Computed values

[LDA] (11-20) intermetallic SrIrZn2 surface (R-3m, No. 166), 10.7 Å film: density of states within about 0.2 eV of the Fermi level = 0.565 states/eV per atom
[r²SCAN] (001) intermetallic Ir2Co surface (I4/mmm, No. 139), 10.9 Å film: density of states within about 0.2 eV of the Fermi level = 0.980 states/eV per atom, spin polarisation near the Fermi level = -5.22 %, largest spin moment on one atom = 2.090 μB
[r²SCAN] intermetallic FePt2 (I4/mmm, No. 139): density of states within about 0.2 eV of the Fermi level = 0.595 states/eV per atom, mean Fermi velocity = 5.897 10⁵ m/s, spin polarisation near the Fermi level = -44.89 %, largest spin moment on one atom = 3.361 μB
[r²SCAN] intermetallic MgTaRu2 (Fm-3m, No. 225): density of states within about 0.2 eV of the Fermi level = 0.716 states/eV per atom, mean Fermi velocity = 4.247 10⁵ m/s
[r²SCAN] (100) orthorhombic ruthenium diboride surface, 18.5 Å film: density of states within about 0.2 eV of the Fermi level = 0.226 states/eV per atom
[HSE12] Li3TbBi2 (P-3m1): density of states within about 0.2 eV of the Fermi level = 0.021 states/eV per atom, spin polarisation near the Fermi level = 94.32 %, largest spin moment on one atom = 6.079 μB
[HSE06] (10-10) intermetallic PtNi3 surface (R-3m, No. 166), 6.8 Å film: density of states within about 0.2 eV of the Fermi level = 0.325 states/eV per atom, spin polarisation near the Fermi level = -25.03 %, largest spin moment on one atom = 1.306 μB
[BEEF-vdW] (101) intermetallic Zr4NiAg surface (P4/mcc, No. 124), 4.1 Å film: density of states within about 0.2 eV of the Fermi level = 1.460 states/eV per atom
[PBEsol] intermetallic TiPd2Sn, (110) surface slab, about 9 Å thick, with Ni for the outermost Pd: density of states within about 0.2 eV of the Fermi level = 0.892 states/eV per atom
[HSE12s] (101) intermetallic AgCu5Zn4 surface (P4/mmm, No. 123), 8.6 Å film (remark: doubtful: the k-mesh, or the interpolation on it, may be too coarse): density of states within about 0.2 eV of the Fermi level = 0.226 states/eV per atom
[PBEsol] Nb2VSi2 (niobium vanadium silicide) (P4/mbm, No. 127), (101) surface plane, 12.4 Å film: density of states within about 0.2 eV of the Fermi level = 0.681 states/eV per atom
[HSE06] (11-20) intermetallic MgGa surface (P-6m2, No. 187), 4.7 Å film: density of states within about 0.2 eV of the Fermi level = 0.332 states/eV per atom